DFT results

According to rVV10, Sn3SSe3Te2 (P3m1, No. 156) has a ΔEf of -0.23 eV/atom.